Rb2SiS3 (C2/m, #12), calculated at 300 K by r2SCAN+rVV10 => phonon frequency below which 50% of the heat is carried 35 1/cm, phonon frequency below which 90% of the heat is carried 101 1/cm